Computed values

When a surface Co atom (bonded to 9 Co, and to Ti of the adsorbate; level with the adsorbate-free surface's top heavy atom; one of 2 alike) beside the adsorbed product of the step Ti(NMe2)4 → Ti(NMe2)3* + NMe2* on clean Co(0001) (coverage 1.19 per nm²) is calculated with r2SCAN ΔSCF on r2SCAN+rVV10 geometries (remark: its lab check passed, but had no case like this; its calibration, in a metal, may not carry over; the product may have lower forms; about the mean of a spin-split line), the binding energy of the Co 2p3/2 photoemission line (zero at the Fermi level, calibrated using one measured line) is 778.40 eV.